First-principles data

r2SCAN-D4//ωB97X-D3(BJ) gives the gas-phase dissociative ionization e⁻ + BMe2(OAc) → BMe(OAc)⁺ + CH3 + 2 e⁻ (remark: not checked against measurements) a thermodynamic threshold energy at 0 K of 9.80 eV.

PBE0-D3(BJ)//ωB97X-D3(BJ) gives the gas-phase dissociative ionization e⁻ + SiH2(NsBu2) → SiH2 + NsBu2⁺ (rearranged) + 2 e⁻ (remark: not checked against measurements) a thermodynamic threshold energy at 0 K of 7.51 eV.

B2GP-PLYP-D3(BJ)//ωB97X-D3(BJ) gives the gas-phase dissociative ionization e⁻ + SiMe2(NEtMe) → SiMe(NEtMe) + CH3⁺ + 2 e⁻ (remark: not checked against measurements) a thermodynamic threshold energy at 0 K of 11.80 eV.

PBE0-D3(BJ)//ωB97X-D3(BJ) predicts that the electron-attachment-induced fragmentation of an isolated (GaH$_{3}$)2 cluster into GaH$_{3}$⁻ and GaH$_{3}$ (remark: not checked against measurements) has a thermodynamic threshold energy at 0 K of 0.75 eV.

PBE0-D3(BJ)//ωB97X-D3(BJ) predicts that the gas-phase dissociative electron attachment e⁻ + Rh(allyl)2 → Rh(allyl)⁻ + allyl (remark: not checked against measurements) has a thermodynamic threshold energy at 0 K of 2.26 eV.

ωB97M-V//ωB97X-D3(BJ) predicts that the gas-phase ion-pair dissociation e⁻ + WH$_{2}$Cl → WH$_{2}$⁺ (rearranged) + Cl⁻ + e⁻ (remark: not checked against measurements) has a thermodynamic threshold energy at 0 K of 9.24 eV.

PBE0-D3(BJ)//ωB97X-D3(BJ) predicts that the gas-phase dissociative ionization e⁻ + IrHF2 → IrF2 + H⁺ + 2 e⁻ (remark: not checked against measurements) has a thermodynamic threshold energy at 0 K of 16.36 eV.

r2SCAN-D4//ωB97X-D3(BJ) gives the gas-phase dissociative electron attachment e⁻ + IrCl(CO) → IrCl⁻ + CO (remark: not checked against measurements; a ground state's spin is unsure) a thermodynamic threshold energy at 0 K of 1.00 eV.

PBE0-D3(BJ)//ωB97X-D3(BJ) gives the gas-phase dissociative electron attachment e⁻ + i-C3F7OCH3 → CF3CF(O)CF3 + CH3⁻ (parent molecule: heptafluoroisopropyl methyl ether) (remark: not checked against measurements) a thermodynamic threshold energy at 0 K of 3.58 eV.

CCSD(T)//ωB97X-D3(BJ) predicts that the gas-phase ion-pair formation e⁻ + ZnH(SMe) → ZnH⁺ + SMe⁻ + e⁻ (remark: not checked against measurements) has a thermodynamic threshold energy at 0 K of 9.47 eV.

r2SCAN-D4//ωB97X-D3(BJ) gives dissociative ionization of gas-phase MoF$_{2}$(OH) by electron impact to give MoF(OH)⁺ + F + 2e⁻ (remark: not checked against measurements) a thermodynamic threshold energy at 0 K of 13.36 eV.

ωB97M-V//ωB97X-D3(BJ) gives the gas-phase dissociative electron attachment e⁻ + CH2FCHF → CHF=CHF + H⁻ (parent molecule: 1,2-difluoroethyl radical) (remark: not checked against measurements) a thermodynamic threshold energy at 0 K of 0.86 eV.